Ag₂SiSeTe₂ in #36 by PBE0 → calculated lowest direct bandgap 2.094 eV
Ag3AsS4 in Pmn21, -1% biaxial strain in the (100) plane by DFT-PBEsol (remark: doubtful: the gap is so narrow that the bands may be inverted) → CBM effective mass 0.08 m_0
Ti₂MoTe₆ in #12 by r²SCAN+rVV10 → DOS spin polarization near E_F -3.12 %, maximum spin magnetic moment on a single atom 1.323 μB
MgHg₂Se₃ in #9 by SevenNet-0 (machine-learned potential) → minimum optical phonon frequency ω_min at the Γ point (imaginary modes negative) 20.88 cm^-1
WCoNi₂Si₅ in #44 by PET-OMat-S (machine-learned potential) → V/N 13.7 A^3/atom
ordered Mg₀.₅Cd₀.₅S in #31 by DFT (LDA) → calculated band gap 1.77 eV
Pb₂SnZnS₄ in #6, at a pressure of 4 GPa by DFT-r2SCAN → V/N 24.9 A^3/atom
K₅CuAs₂ in #166 by DFT-PBEsol → elastic constant C33 50.87 GPa, elastic constant C44 3.26 GPa, Poisson's ratio (Voigt–Reuss–Hill average) 0.325
Y₄BiS₃ in #139 by DFT-r2SCAN → N(E) within ~0.2 eV of E_F 0.422 states/eV per atom, G_VRH 42.85 GPa, Hill Young's modulus E_H 109.6 GPa, elastic constant C11 195.0 GPa, elastic constant C12 23.31 GPa, elastic constant C13 23.72 GPa
Hf₃ZrNi₄Ga₂Sb₂ in #5, uniaxial strain ∥ [001]: -2.4% by DFT-HSE06 → maximum distance from Sb to its first-shell neighbors 2.567 Å, mean ε_trans 0.601 %
C8H7NO2 in P21 by HSE06+D3(BJ) → calculated lowest direct bandgap 3.466 eV
Bi₂VAlO₆ in #123 by SevenNet-0 (machine-learned potential) (remark: without LO-TO splitting) → maximum zone-center phonon frequency (no LO-TO splitting) 664 cm^-1
Cs2NaFeF6 in Fm-3m by r²SCAN+SOC → maximum spin magnetic moment on a single atom 4.261 μB, max. abs. orbital moment on a single atom 0.011 μB
Ti₄C₂AsSe in #187 by DFT-r2SCAN → formation energy per atom -1.15 eV per atom
K₂CaPbBr₆ in #225 by DFT-r2SCAN → CBM effective mass 0.46 m_0
Sb₄Te₂S in #166 by HSE06+D3(BJ) → calculated band gap 0.00 eV
Be₂HgZn₂Se₅ in #160 by SevenNet-l3i5 (machine-learned potential) → V/N 22.4 A^3/atom
VPd₃ in #221 by WC → net magnetic moment μ 0.32 μB/atom
Mn2AgAl3 in P4/mmm by WC → net magnetic moment μ 0.68 μB/atom
C₁₀H₁₂N₂O₈S₂ in #2 by rVV10 → formation energy per atom -0.47 eV per atom
caesium lead bromide in #167 by DFT-r2SCAN → formation energy per atom -1.61 eV per atom
HfZrMoTiO8 in P222, +1.6% uniaxial strain along [010] by MACE-MPA-0+D3(BJ) (machine-learned potential) → energy relative to the unstrained structure 2.352 meV atom⁻¹, applied uniaxial stress (σ > 0 for tension) 4.213 GPa
γ-InSe in R3m, -2% uniaxial strain along [1-100] by HSE06+D3 → calculated lowest direct bandgap 1.348 eV, energy relative to the unstrained structure 2.327 meV atom⁻¹, applied uniaxial stress (σ > 0 for tension) -1.234 GPa; vs observed: unstrained InSe (rhombohedral, R3m): smallest direct gap 1.35 eV
Si7Ge2Sn5 in R3m, -1.6% biaxial strain in the (10-10) plane by PET-OMat-S (machine-learned potential) → V/N 25.6 A^3/atom
CaGd₃Cd₁₂ in #187 by PET-OMat-S (machine-learned potential) → bulk modulus B_0 47 GPa
PuAl₃ in #221, under biaxial strain of +4.5% in the (001) plane by DFT-PBEsol (remark: doubtful) → energy relative to the unstrained structure 37.24 meV atom⁻¹
Ca3Zn3Hg in Imm2 by WC → V/N 23.7 A^3/atom
Sc₄BiS₃ in #139 by DFT-r2SCAN → V/N 20.4 A^3/atom
In3Al3P4As2 in P3m1, +3% biaxial strain in the (0001) plane, other dimensions held by DFT-HSE06 → calculated lowest direct bandgap 1.525 eV, hole conductivity effective mass (directional harmonic mean) 0.270 m_0
CsAgF3 in I4/mcm by DFT (LDA) → calculated band gap 0.00 eV
FeBi2F8 in C2/m, +0.5% biaxial strain in the (001) plane by DFT-HSE06 → net magnetic moment μ 0.36 μB/atom
C10H8Br2F2N2Pd in P-1, at 0.5 GPa by rVV10 → V/N 11.7 A^3/atom